Simulation summary

Formula	Symmetry	Functional	Volume [Å³/atom]
TiP-type HfP	No. 194	MACE-MPA-0 (machine-learned potential)	17.9